DFT results

Lu2Ge2O5 (P-3m1) | rVV10 (remark: doubtful) | mean distance from the Lu site to its 3 nearest neighbours: 2.125 Å